{"compound": "HfNb3N4", "space_group": "Imm2, orthorhombic", "system": "neutral niobium monovacancy (V(Nb)) (site 1 of 2), 32-atom host supercell, chemical potentials taken from the elemental phases", "method": "PET-MAD-S 1.6 (machine-learned potential)", "formation enthalpy [eV]": 1.72}
{"compound": "Ta2SiGe", "space_group": "Pmm2", "system": "neutral Ta-on-Ge antisite, 32-atom cell, from the pure elements", "method": "PET-OMat-S (machine-learned potential)", "formation enthalpy [eV]": 0.81}
{"compound": "Ru2CoCuAl8", "space_group": "P4/mmm, tetragonal", "system": "neutral interstitial nitrogen (N(i)), 24-atom host supercell, chemical potentials taken from the elemental phases", "method": "r²SCAN", "formation enthalpy [eV]": -0.59}
{"compound": "Zr2TiN3", "space_group": "I4/mmm", "system": "neutral Zr vacancy, 30-atom cell, from the pure elements", "method": "PET-OMAD-S (machine-learned potential)", "formation enthalpy [eV]": 3.67}
{"compound": "CaF2-type cobalt disilicide", "system": "neutral interstitial cobalt (Co(i)), Si-rich case, periodic cell with 24 atoms", "method": "PET-MAD-S 1.6 (machine-learned potential)", "formation enthalpy [eV]": 0.71}
{"compound": "fcc cobalt", "system": "neutral interstitial cobalt (Co(i)), 27-atom host supercell, chemical potentials taken from the elemental phases", "method": "MEAM (force field)", "formation enthalpy [eV]": 4.28}
{"compound": "Co3Al2GeO8", "space_group": "Imm2, orthorhombic", "system": "neutral cobalt monovacancy (V(Co)) (4-fold site), 28-atom host supercell, chemical potentials taken from the elemental phases", "method": "DFT-LDA", "remark": "doubtful: it includes the strain energy of another functional's geometry", "formation enthalpy [eV]": 0.11}
{"compound": "chromium(III) fluoride", "space_group": "R-3c, rhombohedral", "system": "neutral interstitial hydrogen (H(i)), Cr-rich case, periodic cell with 32 atoms", "method": "GGA-PBEsol", "formation enthalpy [eV]": 1.12}
{"compound": "Hf3ZrCN3", "space_group": "I4mm, tetragonal", "system": "neutral hafnium monovacancy (V(Hf)) (next to 2 C and 4 N), 32-atom host supercell, chemical potentials taken from the elemental phases", "method": "vdW-DF2", "remark": "doubtful: it includes the strain energy of another functional's geometry", "formation enthalpy [eV]": 2.41}
{"compound": "TiMoAl6", "space_group": "C2/m, monoclinic", "system": "neutral aluminum monovacancy (V(Al)) (next to 8 Al, 1 Mo and 3 Ti), 24-atom host supercell, chemical potentials taken from the elemental phases", "method": "MACE-MPA-0 (machine-learned potential)", "formation enthalpy [eV]": 1.90}
{"compound": "Mg4CdS5", "space_group": "Cm, monoclinic", "system": "neutral sulfur monovacancy (V(S)) (site 3 of 5), 30-atom host supercell, chemical potentials taken from the elemental phases", "method": "PET-OMat-S (machine-learned potential)", "formation enthalpy [eV]": 4.34}
{"compound": "silicon carbide", "space_group": "Imm2, orthorhombic", "system": "neutral silicon monovacancy (V(Si)), biaxially strained by +2.25% in the (110) plane, supercell of 32 atoms, silicon-rich", "method": "PET-OMat-S (machine-learned potential)", "formation enthalpy [eV]": 7.63}
{"compound": "ScAgGe", "space_group": "P31m, trigonal", "system": "neutral silver on the germanium site (Ag(Ge)) (next to 3 Ag and 6 Sc), 27-atom host supercell, chemical potentials taken from the elemental phases", "method": "r²SCAN", "formation enthalpy [eV]": 2.26}
{"compound": "Sc3AlN4", "space_group": "Cmmm, orthorhombic", "system": "neutral nitrogen monovacancy (V(N)) (next to 1 Al and 5 Sc), 32-atom host supercell, chemical potentials taken from the elemental phases", "method": "GGA-PBE", "remark": "doubtful: it includes the strain energy of another functional's geometry", "formation enthalpy [eV]": 3.82}
{"compound": "MgZnO2", "space_group": "P3m1, trigonal", "system": "neutral oxygen monovacancy (V(O)) (next to 3 Mg and 1 Zn), 36-atom host supercell, chemical potentials taken from the elemental phases", "method": "GGA-PBE", "formation enthalpy [eV]": 5.29}
{"compound": "SrCd2As2", "space_group": "P-3m1, trigonal", "system": "neutral cadmium monovacancy (V(Cd)), (0001) biaxial strain ε = +1.2% (indexed on the ordered crystal's axes), 30 atoms per cell, elemental reference states", "method": "GGA-PBEsol", "remark": "doubtful", "formation enthalpy [eV]": 1.94}
{"compound": "GaAlN2", "space_group": "P3m1", "system": "neutral Al interstitial, 36-atom cell, from the pure elements", "method": "GGA-PBE", "formation enthalpy [eV]": 7.17}
{"compound": "TaWMoN3", "space_group": "P3m1", "system": "neutral N vacancy (next to 3 Ta and 3 W), 24-atom cell, from the pure elements", "method": "GGA-PBE", "formation enthalpy [eV]": 1.87}
{"compound": "YCuZnP2", "space_group": "P3m1, trigonal", "system": "neutral phosphorus monovacancy (V(P)) (next to 1 Cu and 3 Zn), 30-atom host supercell, chemical potentials taken from the elemental phases", "method": "GGA-PBEsol", "formation enthalpy [eV]": 2.64}
{"compound": "pyrite-type ruthenium disulfide", "system": "neutral sulfur on the ruthenium site (S(Ru)), Ru-rich case, periodic cell with 24 atoms", "method": "GGA-PBEsol", "formation enthalpy [eV]": 6.26}
{"compound": "KMo3Se3", "space_group": "P63/m", "system": "neutral K vacancy, 28-atom cell, from the pure elements", "method": "r²SCAN", "remark": "doubtful", "formation enthalpy [eV]": 1.93}
{"compound": "TiCoSb", "space_group": "R3m", "system": "neutral Co-on-Sb antisite, under -2% of biaxial strain in the (111) plane (on the ordered crystal's own axes), 24-atom cell, from the pure elements", "method": "r²SCAN", "remark": "doubtful: it includes the strain energy of another functional's geometry", "formation enthalpy [eV]": 3.76}
{"compound": "AlGaAs2", "space_group": "Cm, monoclinic", "system": "neutral arsenic monovacancy (V(As)) (site 4 of 4), 36-atom host supercell, chemical potentials taken from the elemental phases", "method": "optB88-vdW", "remark": "doubtful: it includes the strain energy of another functional's geometry", "formation enthalpy [eV]": 3.11}
{"compound": "Mg6ZnS7", "space_group": "R-3m", "system": "neutral H interstitial, 42-atom cell, from the pure elements", "method": "GGA-PBE", "remark": "doubtful", "formation enthalpy [eV]": 2.44}
{"compound": "Y2TeO6", "space_group": "R-3", "system": "neutral Y vacancy, 36-atom cell, from the pure elements", "method": "GGA-PBE", "remark": "doubtful: it includes the strain energy of another functional's geometry", "formation enthalpy [eV]": 12.97}
{"compound": "In5AlN6", "space_group": "P3m1, trigonal", "system": "neutral interstitial aluminum (Al(i)), 36-atom host supercell, chemical potentials taken from the elemental phases", "method": "r2SCAN+D3(BJ)", "formation enthalpy [eV]": 2.67}
{"compound": "RhCu3Al8", "space_group": "C2, monoclinic", "system": "neutral copper monovacancy (V(Cu)) (next to 8 Al and 2 Cu), 36-atom host supercell, chemical potentials taken from the elemental phases", "method": "GGA-PBE", "formation enthalpy [eV]": 1.00}
{"compound": "CoNiSi4", "space_group": "R-3m, rhombohedral", "system": "neutral silicon monovacancy (V(Si)) (10-fold site), 24-atom host supercell, chemical potentials taken from the elemental phases", "method": "GGA-PBEsol", "formation enthalpy [eV]": 2.48}
{"compound": "SnSi7", "space_group": "Pmm2, orthorhombic", "system": "neutral tin monovacancy (V(Sn)), Si-rich case, periodic cell with 32 atoms", "method": "GGA-PBE", "formation enthalpy [eV]": 3.02}
{"compound": "Sn2SiGe7", "space_group": "Cm, monoclinic", "system": "neutral germanium monovacancy (V(Ge)) (site 7 of 7), 30-atom host supercell, chemical potentials taken from the elemental phases", "method": "r²SCAN", "formation enthalpy [eV]": 3.04}
{"compound": "IrO2", "space_group": "P42/mnm", "system": "neutral O vacancy, 24-atom cell, O-rich", "method": "RPBE", "remark": "doubtful: it includes the strain energy of another functional's geometry", "formation enthalpy [eV]": 2.83}
{"compound": "PtTe", "space_group": "R-3m", "system": "neutral N interstitial, 28-atom cell, Te-rich", "method": "GGA-PBEsol", "formation enthalpy [eV]": 2.90}